## hexagonal BN, B(N)–Be(B) center
r2SCAN meta-GGA results
remark: B_N–Be_B(+1) may not be converged
metastable transition level above valence band (+2/+1): 0.51 eV